Simulation summary

Q: What does HSE06+SOC give for electrons in Sr<sub>2</sub>SnO<sub>4</sub> in P4<sub>2</sub>/ncm, tetragonal?
A: The Seebeck coefficient S at T = 900 K and doping concentration 1e+18 cm⁻³ is -516 μV/K, the Seebeck coefficient S at T = 900 K and doping concentration 1e+19 cm⁻³ is -320 μV/K and the Seebeck coefficient S at T = 900 K and doping concentration 1e+20 cm⁻³ is -142 μV/K.